Computed values

lithium chlorite (LiClO₂) in No. 12 by r2SCAN+rVV10 -> density 2.10 g/cm3, formation energy ΔEcp relative to the most competing phases 286 meV/atom, E_coh per atom 2.97 eV atom⁻¹
LiLaPo₂ in No. 166 by r2SCAN+rVV10 -> density 6.99 g/cm3, formation energy ΔEcp relative to the most competing phases 15 meV/atom, E_coh per atom 4.01 eV atom⁻¹
tin selenohypodiphosphate (Sn₂P₂Se₆) in No. 14 by HSE06 -> calculated band gap 1.71 eV; vs expt.: band gap = 1.73 eV (single crystal)
Mg₂Hg in No. 129 by r2SCAN -> density 6.31 g/cm3, formation energy ΔEcp relative to the most competing phases 56 meV/atom, E_coh per atom 1.46 eV atom⁻¹, electronic DOS g(EF) 0.41 per eV per atom
Zr2SeS2 in C2/m by r2SCAN, for the best-conducting or the mean polarisation -> ħω_p of the lowest plasmon (most conductive polarisation or polarisation average) 19.90 eV
Ru3Rh3Ge8 in I-4 by r2SCAN -> formation enthalpy -0.38 eV atom⁻¹
MgTiN2 in Pmmn by r2SCAN, averaged at 300 K -> direction-averaged hole mass 0.35 m_e
LaBAs₂ in No. 122 by r2SCAN -> net magnetic moment μ 0.00 μB/atom
NiZnSb in No. 216 by r2SCAN -> formation enthalpy -0.24 eV atom⁻¹
Na₂PdH₂ in No. 139 by r2SCAN -> current spin polarisation (positive for majority spin) 0.0 %
LiTiIr₂ in No. 63 by r2SCAN -> calculated band gap 0.00 eV
Mg₂GeS₂Cl₂ in No. 11 by r2SCAN -> net magnetic moment μ 0.00 μB/atom
Ba(N3)I in P4/nmm by r2SCAN -> density 4.19 g/cm3, formation energy ΔEcp relative to the most competing phases 34 meV/atom, E_coh per atom 4.33 eV atom⁻¹
K₂(OH)Br in No. 11 by G0W0 with spin-orbit coupling -> calculated band gap 6.81 eV
Na₂BaUOS₄ in No. 123 by r2SCAN -> formation enthalpy -1.85 eV atom⁻¹
Hf2TiSiO8 in I-4 by r2SCAN+rVV10 -> calculated band gap 3.64 eV